Computed values

bare α-quartz SiO2(0001), closed by siloxane bridges, band of the rock of CH3 bonded to N (mixed with the antisymmetric deformation of CH3 bonded to N; the highest in wavenumber of 4 such; one mode per cell) at the reacting site after the step SiMe3(NMe2) → SiMe3* + NMe2*, 1.4 nm² cell
functional: r²SCAN+rVV10
remark: not checked against measurements; the product may have lower forms
integrated IR absorption intensity per cell, polarised along the surface normal: 23 km/mol